Calculations on dicarbonyl(cyclopentadienyl)cobalt adsorbed on a full inhibitor layer of bis(dimethylamino)dimethylsilane (bound by SiMe2(NMe2)2 + H* → SiC4H12N* + C2H7N; 2.1 per nm²) on amorphous SiO2 with 4.1 OH per nm² (1.45 nm² cell) with HSE06-D3(BJ)//r2SCAN+rVV10 (remark: not checked against measurements; one patch of a glass that a learned potential made; the slab has a lower form) yield a molecular adsorption energy, E(surface + molecule) − E(surface) − E(molecule) of -0.66 eV.

With r2SCAN+rVV10, we obtain for HfCl4 adsorbed on a full inhibitor layer of 1-hexyne (bound by BuCCH + OH* → C6H9* + H2O; 5.0 per nm²) on amorphous HfO2 surface with an OH density of 6.7 nm⁻² (1.19 nm² periodic slab model) (remark: not checked against measurements; one patch of a glass that a learned potential made) a molecular adsorption energy, E(surface + molecule) − E(surface) − E(molecule) of -0.47 eV.

With rev-vdW-DF2//r2SCAN+rVV10, we obtain for Mo(CO)6 adsorbed on a full inhibitor layer of benzenethiol (bound by PhSH → C6H5S* + ½ H2; 2.8 per nm²) on TiN (100), bare (1.78 nm² periodic slab model) (remark: not checked against measurements; its electronic state is in doubt) a molecular adsorption energy, E(surface + molecule) − E(surface) − E(molecule) of -0.42 eV.

Calculations on HfCl4 adsorbed on a full inhibitor layer of butyltrihydroxysilane (bound by Si(nBu)(OH)3 → SiC4H11O3* + ½ H2; 5.1 per nm²) on clean Ru(0001) surface (1.57 nm² periodic slab model) with r2SCAN+rVV10 (remark: not checked against measurements) yield a molecular adsorption energy, E(surface + molecule) − E(surface) − E(molecule) of -0.37 eV.